InGaZnO₄ in the amorphous state, In atom (bonded to 6 O; 3.78 Å from the defect) at interstitial H (charge -1; as a hydroxyl; nearest metals Ga at 2.4 Å, Ga at 2.5 Å, Zn at 2.8 Å, Ga at 2.9 Å and Ga at 3.1 Å)
functional: HSE06 on r2SCAN geometries
remark: such values missed their lab check, which had only other elements; a learned potential made the glass; metals trap two of the electrons, and in HSE06 such forms are almost never as stable as charge +1
¹¹⁵In quadrupole coupling C_Q (eQV_zz/h): 263 MHz